Relaxed structures from a DFT study of the etch step (*N)2SiF2 + HF(g) + HF(g) → (*N)SiF3 + *NH + HF(g) (HF breaking the Si-N back bond, with a second HF as the proton's relay; once the site has reacted with 1 HF; the site also has a dative bond to *NH2) on β-Si3N4(0001) with 6.0 NH2 and 6.0 NH per nm²

They can include metastable forms and reference structures, such as a clean host or a free molecule. Learned potentials proposed many of the starting structures, and made any amorphous part.

A slab (F4H46N68Si45), relaxed in r2SCAN+rVV10 with the first 60 atoms held:
163
Lattice="13.1581 0 0 -6.5791 11.3953 0 0 0 25" pbc="T T F"
H 10.907 0.976 6
H 6.859 1.361 6
H 1.971 1.461 6
H 4.328 4.775 6
H 0.28 5.159 6
H 8.55 5.26 6
H -2.251 8.573 6
H 6.859 8.958 6
H 1.971 9.058 6
H 4.546 1.866 6.36
H -0.657 2.727 6.36
H 9.269 3.005 6.359
H -2.033 5.664 6.36
H 5.922 6.525 6.36
H 2.689 6.803 6.359
H 4.546 9.463 6.36
H -0.657 10.323 6.36
H -3.89 10.602 6.359
N 8.772 0 7.197
Si 10.487 0.212 7.197
Si 7.731 1.379 7.197
Si 1.52 2.207 7.197
N -0.203 2.392 7.197
N 4.609 2.426 7.197
N 8.752 2.779 7.197
N 2.193 3.798 7.197
Si 3.908 4.011 7.197
Si 1.152 5.177 7.197
Si 8.099 6.006 7.197
N -1.97 6.225 7.197
N 6.376 6.191 7.197
N 2.173 6.577 7.197
N -4.386 7.597 7.197
Si -2.672 7.809 7.197
Si 7.731 8.975 7.197
Si 1.52 9.804 7.197
N -0.203 9.989 7.197
N 4.609 10.023 7.197
N -4.406 10.375 7.197
N 4.386 0 8.649
N 10.985 1.02 8.649
N 1.97 1.372 8.649
N 6.783 1.406 8.649
Si 5.059 1.591 8.649
Si -1.152 2.42 8.649
Si 9.251 3.586 8.649
N -2.193 3.799 8.649
N 4.406 4.818 8.649
N 0.203 5.205 8.649
N 8.549 5.171 8.649
Si -1.52 5.389 8.649
Si 5.427 6.218 8.649
Si 2.672 7.384 8.649
N 4.386 7.597 8.649
N -2.173 8.617 8.649
N 1.97 8.969 8.649
N 6.782 9.003 8.649
Si 5.059 9.188 8.649
Si -1.152 10.017 8.649
Si -3.908 11.183 8.649
Si 10.494 0.191 10.097
Si 7.744 1.375 10.09
Si 1.518 2.191 10.145
N -0.214 2.396 10.082
N 4.629 2.42 10.095
N 8.761 2.783 10.089
N 2.198 3.787 10.118
Si 3.911 4 10.098
Si 1.167 5.172 10.099
Si 8.085 6.017 10.089
N -1.954 6.219 10.097
N 6.362 6.192 10.092
N 2.173 6.589 10.093
N -4.387 7.6 10.119
Si -2.666 7.806 10.108
Si 7.74 8.995 10.102
Si 1.5 9.799 10.103
N -0.224 9.991 10.102
N 4.624 10.009 10.099
N -4.401 10.4 10.111
N 2.2 11.387 10.119
N 6.813 1.39 11.544
Si -1.196 2.417 11.481
Si 9.249 3.603 11.534
N 4.395 4.824 11.537
N 8.534 5.173 11.543
Si -1.482 5.39 11.548
Si 5.407 6.211 11.545
N 4.38 0.023 11.649
N 10.994 0.995 11.561
N 1.904 1.388 11.629
Si 5.093 1.599 11.552
N -2.195 3.806 11.61
N 0.232 5.162 11.56
Si 2.659 7.397 11.554
N 4.379 7.597 11.649
N -2.192 8.605 11.565
N 1.962 8.979 11.554
N 6.79 8.986 11.552
Si 5.077 9.176 11.558
Si -1.184 10.012 11.563
Si -3.929 11.228 11.588
N -0.21 2.423 12.936
N 4.744 2.542 12.935
N 8.766 2.725 12.917
N -1.995 6.247 12.926
N 6.412 6.203 12.933
N 2.159 6.525 12.936
N -0.163 10.003 12.927
N -4.44 10.307 12.941
Si 10.475 0.197 13.024
Si 7.75 1.356 12.985
Si 3.927 4.04 13.01
Si 1.184 5.13 13.025
Si 8.105 6.03 12.967
Si -2.672 7.811 13.048
Si 7.717 8.945 13.019
Si 1.518 9.795 13.02
N 4.567 10.028 12.956
N 8.773 7.586 13.148
N 2.232 3.764 13.156
N 2.192 11.388 13.158
Si 1.623 2.152 13.276
H -0.428 3.279 13.475
H -0.686 1.721 13.563
H 2.906 6.501 13.631
H 6.088 6.895 13.61
H 4.104 9.39 13.605
H 4.41 1.916 13.661
H 9.401 2.882 13.694
H -2.11 5.632 13.723
H -0.639 10.307 13.772
H -4.058 10.67 13.803
F 2.806 1.197 13.947
N 11.147 0.967 14.415
N 0.211 5.004 14.424
N 4.296 4.956 14.427
N 6.733 8.831 14.435
N 2.086 8.986 14.434
N 6.839 1.472 14.504
H 6.282 2.323 14.513
N 8.497 5.167 14.493
H 5.247 5.216 14.63
H 1.777 8.038 14.591
N -2.16 8.426 14.558
H 6.038 9.551 14.563
H 7.795 4.451 14.661
H -0.433 5.708 14.742
H -1.159 8.478 14.687
H 10.819 1.834 14.826
H 9.638 4.474 14.751
F 1.01 2.128 14.859
H -2.552 9.278 14.933
H 5.903 0.449 14.995
F 10.479 3.836 14.969
H 11.586 0.385 15.111
H 0.507 4.379 15.159
H 8.429 5.849 15.245
H 7.509 1.508 15.269
H 3.786 4.683 15.255
H 7.26 8.683 15.286
H 2.029 9.535 15.281
F -1.298 11.127 15.363

A slab (F2H44N68Si45), relaxed in r2SCAN+rVV10 with the first 60 atoms held:
159
Lattice="13.1581 0 0 -6.5791 11.3953 0 0 0 25" pbc="T T F"
H 10.907 0.976 6
H 6.859 1.361 6
H 1.971 1.461 6
H 4.328 4.775 6
H 0.28 5.159 6
H 8.55 5.26 6
H -2.251 8.573 6
H 6.859 8.958 6
H 1.971 9.058 6
H 4.546 1.866 6.36
H -0.657 2.727 6.36
H 9.269 3.005 6.359
H -2.033 5.664 6.36
H 5.922 6.525 6.36
H 2.689 6.803 6.359
H 4.546 9.463 6.36
H -0.657 10.323 6.36
H -3.89 10.602 6.359
N 8.772 0 7.197
Si 10.487 0.212 7.197
Si 7.731 1.379 7.197
Si 1.52 2.207 7.197
N -0.203 2.392 7.197
N 4.609 2.426 7.197
N 8.752 2.779 7.197
N 2.193 3.798 7.197
Si 3.908 4.011 7.197
Si 1.152 5.177 7.197
Si 8.099 6.006 7.197
N -1.97 6.225 7.197
N 6.376 6.191 7.197
N 2.173 6.577 7.197
N -4.386 7.597 7.197
Si -2.672 7.809 7.197
Si 7.731 8.975 7.197
Si 1.52 9.804 7.197
N -0.203 9.989 7.197
N 4.609 10.023 7.197
N -4.406 10.375 7.197
N 4.386 0 8.649
N 10.985 1.02 8.649
N 1.97 1.372 8.649
N 6.783 1.406 8.649
Si 5.059 1.591 8.649
Si -1.152 2.42 8.649
Si 9.251 3.586 8.649
N -2.193 3.799 8.649
N 4.406 4.818 8.649
N 0.203 5.205 8.649
N 8.549 5.171 8.649
Si -1.52 5.389 8.649
Si 5.427 6.218 8.649
Si 2.672 7.384 8.649
N 4.386 7.597 8.649
N -2.173 8.617 8.649
N 1.97 8.969 8.649
N 6.782 9.003 8.649
Si 5.059 9.188 8.649
Si -1.152 10.017 8.649
Si -3.908 11.183 8.649
Si 10.493 0.19 10.093
Si 7.745 1.374 10.093
Si 1.516 2.192 10.145
N -0.216 2.399 10.084
N 4.628 2.422 10.093
N 8.765 2.782 10.095
N 2.196 3.787 10.122
Si 3.91 4.002 10.098
Si 1.165 5.172 10.096
Si 8.085 6.015 10.096
N -1.948 6.223 10.095
N 6.361 6.192 10.092
N 2.171 6.588 10.093
N -4.384 7.6 10.116
Si -2.665 7.806 10.105
Si 7.741 8.991 10.101
Si 1.498 9.797 10.101
N -0.224 9.988 10.099
N 4.623 10.008 10.098
N -4.4 10.399 10.112
N 2.201 11.383 10.117
N 6.816 1.375 11.541
Si 5.102 1.603 11.55
Si -1.202 2.425 11.482
Si 9.238 3.611 11.543
N 4.381 4.834 11.535
N 8.534 5.182 11.549
Si -1.488 5.399 11.55
Si 5.412 6.21 11.549
N 6.787 8.976 11.546
N 10.99 1.001 11.556
N 1.909 1.388 11.629
N -2.2 3.816 11.626
N 0.227 5.163 11.557
Si 2.659 7.39 11.557
N -2.185 8.612 11.558
N 1.945 8.965 11.555
Si 5.078 9.174 11.555
Si -1.182 10.019 11.56
Si -3.929 11.225 11.587
N 4.382 0.026 11.658
N 4.377 7.597 11.655
N -0.207 2.43 12.932
N 4.754 2.56 12.92
N 8.748 2.723 12.919
N 6.414 6.187 12.937
N -1.988 6.269 12.928
N 2.159 6.515 12.943
N -0.168 10.012 12.941
N 4.577 10.043 12.948
N -4.468 10.314 12.936
Si 10.458 0.201 13.008
Si 7.725 1.36 13.013
Si 3.926 4.044 13.008
Si 1.178 5.122 13.015
Si 8.11 6.007 13.011
Si -2.685 7.828 13.035
Si 7.708 8.934 13.015
Si 1.523 9.796 13.013
N 8.77 7.586 13.148
N 2.184 11.386 13.148
N 2.227 3.759 13.177
Si 1.629 2.139 13.273
H -0.395 3.305 13.455
H -0.704 1.764 13.572
H 2.915 6.479 13.627
H 6.072 6.852 13.63
H 4.131 9.404 13.609
H -0.52 10.659 13.642
H 4.479 1.935 13.668
H -2.296 5.639 13.662
H 9.131 3.119 13.768
H -4.125 10.7 13.803
F 2.838 1.203 13.946
N 11.112 0.976 14.417
N 0.145 4.984 14.391
N 4.298 4.957 14.431
N 6.727 8.829 14.432
N 2.103 8.982 14.421
N 6.79 1.307 14.463
N 8.632 5.173 14.451
N -2.176 8.492 14.537
H 5.263 5.164 14.634
H -0.467 5.744 14.643
H 1.793 8.035 14.583
H -1.2 8.756 14.565
H 6.051 9.558 14.597
H 6.204 2.089 14.709
F 1.002 2.055 14.849
H 8.003 4.464 14.806
H 10.606 1.7 14.903
H -2.725 9.242 14.933
H 11.633 0.411 15.071
H 0.54 4.512 15.192
H 8.867 5.814 15.199
H 7.263 0.922 15.268
H 3.794 4.659 15.254
H 7.227 8.584 15.275
H 2.083 9.529 15.27
